MgCr$_{4}$S$_{8}$ (magnesium chromium sulfide) [R3m, no. 160] (ε_[11-20] = +3%, uniaxial) was studied in DFT-LDA (remark: doubtful: the average over energy may be far from the value at the Fermi level itself, and can even change the other way), where its density of states within about 0.4 eV of the Fermi energy equals 0.410 states/eV per atom.